[r2SCAN+rVV10] MgAl2CS2 [P-3m1], (11-22) surface: surface energy = 0.25 J/m2
[r2SCAN] Zn5Re2N8 [P-4]: cell volume per atom = 12.8 Å3/atom
[r2SCAN] cubic In2SiO4 [Fd-3m]: formation energy per atom = -1.84 eV atom⁻¹
[r2SCAN] tetragonal ordered Ag2Hg0.5Cd0.5GeS4 [P-4]: compression modulus = 60 GPa
[PBEsol] CaNi4B [P6/mmm], (21-30) surface, no spin: surface energy = 2.10 J/m2
[r2SCAN] Li2MoO4 [Fd-3m], neutral O vacancy, O-rich: E_f = 5.02 eV
[r2SCAN] Nd3CuO6 [C2/m], (100) surface (remark: may be polar): surface energy = 1.16 J/m2
[HSE06] monoclinic KBa3BiZn2Ge3O14 [P21]: calculated band gap = 2.58 eV
[r2SCAN+rVV10] trigonal Mg6Ni3CdZn2Sb3Te6 [P3m1]: compression modulus = 66 GPa
[r2SCAN] trigonal lithium magnesium hafnium nitride LiMg2Hf9N12 [P-3m1]: ρ = 11.30 g cm⁻³, energy relative to the most stable decomposition products = -8 meV per atom, cohesive energy = 6.82 eV atom⁻¹, N(E_F) = 0.13 per eV per atom
[r2SCAN] orthorhombic disilver sulfide (Ag2S) [Cmcm]: compression modulus = 36 GPa
[r2SCAN] orthorhombic scandium zirconium germanide ScZrGe2 [Cmcm]: ρ = 5.89 g cm⁻³, energy relative to the most stable decomposition products = 30 meV per atom, cohesive energy = 5.22 eV atom⁻¹, N(E_F) = 0.35 per eV per atom
[r2SCAN] monoclinic palladium gold sulfide Pd3AuS4 [P2/m]: compression modulus = 103 GPa
[r2SCAN] tetragonal nickel platinum boride Ni8Pt8B [I4/mmm], (111) face, slab: large: H2O adsorption energy using the regularized-restored SCAN (r²SCAN) functional = -0.67 eV, NH3 adsorption energy using the regularized-restored SCAN (r²SCAN) functional = -1.23 eV, r2SCAN adsorption energy difference (H2O minus NH3) = 0.55 eV
[r2SCAN] Cu4CdZnGe2O8 [P2]: compression modulus = 150 GPa
[r2SCAN] Mn5RuN2 [Cmmm], (010) surface: surface energy = 0.86 J/m2